Computed values

Task: estimate the r2SCAN result for Al2 Pd8 Sb1 (No. 12).
Answer: calculated electronic band gap 0.0 eV

Task: estimate the r2SCAN+SOC result for In2 Pd3 Zn1 (No. 123) (remark: doubtful: it includes the strain energy of another functional's geometry).
Answer: formation energy -0.6 eV/atom

Task: estimate the HSE06 result for the (010) surface of V5Cu (Cmmm) (6.0 Å film).
Answer: density of states within about 0.2 eV of the Fermi energy 1.274 states/eV per atom

Task: estimate the r2SCAN+rVV10 result for a neutral Pt vacancy (site 3 of 4) in Ni1 Pt9 Ta2 (No. 123) (24-atom cell, from the pure elements) (remark: doubtful: it includes the strain energy of another functional's geometry).
Answer: E<sub>f</sub> 2.1 eV

Task: estimate the HSE06 result for a substitutional S impurity at the P site (8-fold site) in monoclinic tungsten diphosphide (1 in 24).
Answer: density of states within about 0.4 eV of the Fermi energy 0.188 states/eV per atom

Q: What does r2SCAN+D4+SOC give for the (100) surface of ordered Rb<sub>0.5</sub>Li<sub>0.5</sub>Cl (No. 63) (8.2 Å film) (remark: doubtful: it includes the strain energy of another functional's geometry)?
A: The surface energy σ is 0.3 J/m2.

Q: What does PET-OMAD-S (machine-learned potential) give for a substitutional I impurity at the Te site in Sb3 Sc10 Te3 (No. 189) (1 in 6)?
A: The substitutional energy is 1.2 eV.

Task: estimate the PBEsol result for the (11-20) surface of ordered AlP<sub>0.25</sub>As<sub>0.75</sub> (No. 156) (9.9 Å film).
Answer: ionization energy 5.5 eV

Q: What does PBEsol give for a neutral Ca vacancy in Ba1 Ca1 Cu2 Si2 (No. 164) (24-atom cell) (remark: doubtful: the average over energy may be far from the value at the Fermi level itself, and can even change the other way)?
A: The density of states within about 0.4 eV of the Fermi energy is 0.656 states/eV per atom.

Q: What does TM give for a neutral Mo vacancy (site 4 of 4) in ordered MoS<sub>1.5</sub>Te<sub>0.5</sub> (No. 25) (24-atom cell) (remark: doubtful: the moment doesn't fit the electron count, so bands are partly filled on this k-mesh)?
A: The calculated ε(lowest unoccupied) − ε(highest occupied) is 0.000 eV.

Task: estimate the rMS-RPBEl result for the (110) surface of Li1 Pb1 Rh1 Zr1 (No. 216) (9.2 Å film).
Answer: ionization energy 2.9 eV

Q: What does HISS give for the (100) surface of La3 Mn2 N5 (No. 71) (3.6 Å film) (remark: not the ground state)?
A: The net spin moment is 0.8 μB/atom.

Q: What does MACE-MPA-0 (machine-learned potential) give for Ni substituting for Co in La5Co2Te (Fmmm) (1 in 8)?
A: The substitutional energy is -0.4 eV.

Q: What does r2SCAN+SOC give for the (10-10) surface of YGa3Al2 (P-3m1) (15.7 Å film)?
A: The vacuum work function is 4.2 eV.

Task: estimate the r2SCAN+rVV10 result for a neutral As vacancy (site 2 of 4) in Al5 As8 B1 Ga2 (No. 42) (32-atom cell).
Answer: largest local spin magnetic moment μ<sub>spin</sub> 0.138 Bohr magnetons

Q: What does r2SCAN+D3(BJ) give for Hg1 Se2 Sn1 (No. 160)?
A: The cell volume per atom is 30 Å³/atom.